Simulation summary

gas-phase reaction GeH3(NMe2) → GeH2 + HNMe2
functional: transition-state theory on r2SCAN-D4//PBE0-D3(BJ)
remark: not checked against measurements
log10 of the HPL rate constant k∞ in s⁻¹ at 200 °C: -8.6
log10 of the HPL rate constant k∞ in s⁻¹ at 300 °C: -4.8
log10 of the HPL rate constant k∞ in s⁻¹ at 400 °C: -2.1